DFT results

| formula | symmetry | theory | rigidity modulus [GPa] | E-modulus [GPa] |
|---|---|---|---|---|
| VMn<sub>4</sub>O<sub>5</sub> | I4/m | r2SCAN+U | 72 | 190 |
| Si<sub>7</sub>C | P-43m | r²SCAN | 81.9 | 198 |